DFT results

Calculations on ordered PbSe0.5Te0.5 (P-3m1, No. 164) with SG4 yield a ΔEf of -0.3 eV per atom. With HSE06, we obtain for Al2GaP2As (P3m1, No. 156) (remark: doubtful: it includes the strain energy of another functional's geometry) a ΔEf of -0.6 eV per atom. With RPA@PBEsol, we obtain for AlTiIrNb (F-43m, No. 216) (remark: not the ground state; doubtful: it includes the strain energy of another functional's geometry) a ΔEf of -0.4 eV per atom. With SOGGA, we obtain for Sn2Cu2Ag (P-6m2, No. 187) a ΔEf of 0.2 eV per atom. Calculations on Zn3Mg3GeSe8 (C2/m, No. 12) with AM05 (remark: doubtful: it includes the strain energy of another functional's geometry) yield a ΔEf of -0.7 eV per atom. With MACE-MPA-0 (machine-learned potential), we obtain for Hf4CB3 (P4/mmm, No. 123) a ΔEf of -0.6 eV per atom. With r2SCAN+SOC, we obtain for GaTaAs (P4/nmm, No. 129) a ΔEf of -0.4 eV per atom. With PBEsol, we obtain for Ca2YS3 (P-3m1) a ΔEf of -2.2 eV per atom. With rSCAN, we obtain for Pd2KH (Fd-3m, No. 227) (remark: doubtful: it includes the strain energy of another functional's geometry) a ΔEf of -0.2 eV per atom. With PBEsol, we obtain for K2YBiS4 (P2/m) a ΔEf of -1.4 eV per atom. With PBEsol, we obtain for LaHfCu2 (P4/mmm) a ΔEf of -0.1 eV per atom. With HSE06, we obtain for PtPd5 (P4/mmm, No. 123) a ΔEf of 0.0 eV per atom. With HSE06, we obtain for Hf2BSe (R3m, No. 160) a ΔEf of -1.1 eV per atom. With r2SCAN, we obtain for SnCu2Na2Te4 (C2/m, No. 12) a ΔEf of -0.5 eV per atom. Calculations on MnFe2Al3 (Cmmm) with HSE06 yield a ΔEf of -0.2 eV per atom. Calculations on Cu3AsS4 (P-43m, No. 215) with r2SCAN-L yield a ΔEf of -0.3 eV per atom. In the lab, Cu3AsS4 (phase not stated) shows a formation enthalpy of -172.2 kJ/mol (298 K, EMF). With SevenNet-l3i5+D3(BJ) (machine-learned potential), we obtain for AgCN (P6mm) a ΔEf of 0.5 eV per atom. Experimentally, AgCN (trigonal, R3m) has a formation enthalpy of 146 kJ/mol (298 K). With PET-OMAD-S (machine-learned potential), we obtain for IrCu7 (P4/mmm) a ΔEf of 0.1 eV per atom. Calculations on Zr3IrRh2Zn3 (P-62m) with PBEsol yield a ΔEf of -0.6 eV per atom. With PBEsol, we obtain for Pd3O4 (Cmmm, No. 65) (remark: doubtful: two programs disagree under PBEsol) a ΔEf of -0.2 eV per atom. With HSE06, we obtain for AlNaI4 (I-4, No. 82) a ΔEf of -1.1 eV per atom. Calculations on VCs3O4 (Imm2, No. 44) with r2SCAN yield a ΔEf of -2.3 eV per atom. Calculations on KHClI (Pm, No. 6) with HSE06 yield a ΔEf of -1.1 eV per atom. Calculations on Al3ZnCa3Ge2 (P-62m, No. 189) with HSE06 (remark: doubtful: it includes the strain energy of another functional's geometry) yield a ΔEf of -0.5 eV per atom. With PBEsol, we obtain for SnPtZn (F-43m, No. 216) a ΔEf of -0.5 eV per atom. Calculations on GaAuTi4C2 (P-6m2, No. 187) with BEEF-vdW yield a ΔEf of -0.7 eV per atom. Calculations on ZnPtMg4Ge2 (P-6m2, No. 187) with optB86b-vdW (remark: doubtful: it includes the strain energy of another functional's geometry) yield a ΔEf of -0.2 eV per atom. Calculations on Os2S5 (C2/m, No. 12) with optB86b-vdW (remark: doubtful: it includes the strain energy of another functional's geometry) yield a ΔEf of -0.1 eV per atom. Calculations on WB4 (P63/mmc, No. 194) with LDA yield a ΔEf of -0.3 eV per atom. With PET-MAD-S 1.6 (machine-learned potential), we obtain for Sr3Ag2PdZn3Ga3 (Cm) a ΔEf of -0.4 eV per atom. With r2SCAN+D4, we obtain for In2AlAs2Bi (Imm2) (remark: doubtful: it includes the strain energy of another functional's geometry) a ΔEf of -0.2 eV per atom. With HSE06, we obtain for Sn3ZnSeTe3 (Amm2) a ΔEf of -0.3 eV per atom.